Simulation summary

Crystal	Symmetry	System	Method	Remark	Result
interstitial Sn in amorphous SiO₂	-	charge 0, mean over cells' lowest sites	r2SCAN	this method missed its lab check; a learned potential made the glass	NN distance around Sn 2.03 Å
Sn_i in a-SiN:H ([H] = 20 at.%)	-	charge +4, mean over cells' lowest sites	r2SCAN	this method missed its lab check; the glass is a bond-switching model; the guest binds to a flaw of the glass in some cells	NN distance around Sn 2.14 Å
extra Sn atom in organosilicate glass (SiCOH) whose bridges are one-quarter CH₂	-	charge 0, mean over cells' lowest sites	r2SCAN	this method missed its lab check; the glass is a bond-switching model	NN distance around Sn 1.78 Å
Si	Fd-3m	Sn on Si's site at the 30° Shockley partial, Burgers vector 1/6⟨112⟩, line along ⟨110⟩, glide plane (111), core structure: glide set, with its core atoms paired along the line, one defect per 15.4 Å of line	r2SCAN	-	Sn nearest-neighbour distance at the dislocation core (q = 0) 2.52 Å; Löwdin charge on Sn at the dislocation core in charge state 0 0.17 e; distance of the lowest-energy site from the dislocation core centre, charge state 0 3.3 Å; excess Voronoi volume, in the undecorated dislocation core, of the lowest-energy site for defect charge 0 5.3 %
GaN	#186	Sn substituting for Ga at a c-type threading screw dislocation (TSD), Burgers vector [0001], line along [0001], lowest core structure found, one defect per 10.4 Å of line	r2SCAN	-	nearest-neighbor distance of Sn in bulk, q = +1 2.04 Å; Löwdin partial charge of Sn in the bulk for the +1 charge state 1.46 e
an extra Sn atom in amorphous AlN	-	charge +1, mean over cells' lowest sites	r2SCAN	this method missed its lab check; a learned potential made the glass	NN distance around Sn 2.12 Å